| Compound | System | Theory | Remark | Optical permittivity perpendicular to c | Optical permittivity along c |
|---|---|---|---|---|---|
| wurtzite ZnO co-doped with Li (16.7% of cation sites) and Ga (16.7% of cation sites) | stress-free, Zn₃₂Li₈Ga₈O₄₈ SQS supercell, one configuration | PBEsol | the same calculation in r2SCAN+rVV10 missed its lab check | 4.65 | 4.76 |
| wurtzite ZnO containing 8.33 at.% beryllium relative to total cations | (0001)-oriented film at +3% biaxial strain, single Zn₄₄Be₄O₄₈ special quasirandom structure | PBEsol | the same calculation in r2SCAN+rVV10 missed its lab check | 4.92 | 4.91 |
| wurtzite GaN with Sr on 25% of the cation sites and Ti on 25% of the cation sites | stress-free, one quasi-random Ga24Sr12Ti12N48 cell | r²SCAN | the same calculation in r2SCAN+rVV10 missed its lab check | 6.29 | 6.26 |
| wurtzite GaN co-doped with Ca (8.33% of cation sites) and Nb (4.17% of cation sites) | stress-free, Ga₄₂Ca₄Nb₂N₄₈ SQS supercell, one configuration | r²SCAN+rVV10 | this method missed its lab check | 5.66 | 5.82 |
| wurtzite GaN co-doped with Be (8.33% of cation sites) and Hf (8.33% of cation sites) | stress-free, Ga₄₀Be₄Hf₄N₄₈ SQS supercell, one configuration | HSE06 | the same calculation in r2SCAN+rVV10 missed its lab check | 5.24 | 5.41 |
| wurtzite AlN co-doped with Sr (12.5% of cation sites) and Hf (12.5% of cation sites) | stress-free, Al₃₆Sr₆Hf₆N₄₈ SQS supercell, one configuration | r²SCAN | the same calculation in r2SCAN+rVV10 missed its lab check | 4.90 | 5.06 |
| Zn₀.₆₇Mg₀.₃₃O (wurtzite), Sc content 8.33% of cation sites, compensating cation vacancies 4.17% of cation sites | stress-free, Zn₂₆Mg₁₆Sc₄O₄₈ SQS supercell, one configuration | r²SCAN | the same calculation in r2SCAN+rVV10 missed its lab check | 3.54 | 3.63 |
| wurtzite ZnO co-doped with Na (16.7% of cation sites) and B (16.7% of cation sites) | stress-free, Zn₃₂Na₈B₈O₄₈ SQS supercell, one configuration | r²SCAN+rVV10 | this method missed its lab check | 3.65 | 3.73 |